We ran r2SCAN+rVV10 on the reaction O-SiMe2(NMe2)* + HCOOH → O-SiMe2(O2CH)* + HNMe2 (co-reactant's ligand exchange; following O-H* + SiMe2(NMe2)2 → O-SiMe2(NMe2)* + HNMe2; the grafted Si is bonded to one O of the surface) on α-cristobalite SiO₂(101) with 4.9 single Si-OH groups per nm² (1.63 nm² cell) and found that its ZPE(adsorbed state before reaction) − ZPE(separated reactants) is 0.00 eV and its zero-point vibrational energy (ZPVE) correction to the reaction energy between separated reactants and separated products is 0.04 eV.
When a surface Ga atom (bonded to 5 O; 4.4 Å below the adsorbate-free surface's top heavy atom) beside the adsorbed product of the step O-AlMeCl* + H2O → O-AlCl(OH)* + CH4 (earlier: AlMe2Cl monomer binds at O-H and loses Me as CH4) on InGaZnO₄ (amorphous, 6.9 surface OH per nm²) (coverage 0.86 per nm²) is calculated with r2SCAN+rVV10 (remark: one small patch, and a learned potential made the glass; the surface is metastable, as it has a lower form; the product may have lower forms), the length of the shortest gallium–oxygen bond is 1.86 Å and the longest Ga–O bond length is 2.05 Å.
When the band of the skeletal bend at Hf bonded to F and six O (mixed with the W-O stretch of O bonded to three Hf and W; the highest in wavenumber of 4 such; one mode per cell) at the reacting site after the step O-H* + WF6 → O-WF5* + HF on hydroxylated (1̄11) surface of monoclinic HfO₂ with 2.3 terminal OH/nm² and 2.3 bridging OH/nm² (1.3 nm² cell) is calculated with rev-vdW-DF2 (remark: such values missed their lab check in r2SCAN+rVV10; the product may have lower forms), the harmonic frequency is 593 cm⁻¹.
When the reaction Mo(PhMe)2* → Mo(cyclo[C(CH2)CHCHCHCHCH])(PhMe)* + H* on Mo(110) is calculated with harmonic transition-state theory on optB88-vdW//rev-vdW-DF2 (remark: the same calculation in rev-vdW-DF2 missed its lab check on barriers), the log10 k_fwd (s⁻¹) at 200 °C is 9.1, the log10 k_fwd (s⁻¹) at 300 °C is 9.8, the log10 k_fwd (s⁻¹) at 400 °C is 10.3, the log₁₀(k_−1/s⁻¹), reverse step, per site with θ = 1 for each reacting adsorbate, T = 300 °C is -18.6 and the log10 of the reaction probability per incident gas molecule at 300 °C is 0.0.
We ran transition-state theory on optB88-vdW//r2SCAN+rVV10 on butanal adsorbed on pristine Ru(0001) (1.01 nm² cell) (remark: not checked against measurements) and found that its Arrhenius activation energy of molecular desorption at 250 °C is 1.28 eV, its log10 of the first-order rate constant for molecular desorption in s⁻¹ at 150 °C is 3.1, its log10 of the first-order rate constant for molecular desorption in s⁻¹ at 250 °C is 6.0, its log10 of the first-order rate constant for molecular desorption in s⁻¹ at 350 °C is 8.0 and its log10 of the first-order rate constant for molecular desorption in s⁻¹ at 450 °C is 9.3.
We ran RPBE at r2SCAN's lattice on Al(Si)–Oᵢ in diamond cubic Si (Fd3̄m) (charge +1, C2v symmetry, local vibrational mode: the 2nd highest of 3, an asymmetric Si-Al-Si stretch) and found that its ω_harm (64-site cell, 1 k-point) is 539 cm⁻¹.